Computed values

We ran r2SCAN on orthorhombic Ni5Si3 in #59 and found that its volumetric mass density is 7.27 g/cc, its ΔE vs. competing phases is 30 meV atom⁻¹, its atomisation energy per atom is 5.13 eV atom⁻¹ and its DOS at EF is 0.21 per eV per atom.

We ran r2SCAN on orthorhombic O12PtTi5 in #18 and found that its volumetric mass density is 5.59 g/cc, its ΔE vs. competing phases is 23 meV atom⁻¹ and its atomisation energy per atom is 6.36 eV atom⁻¹.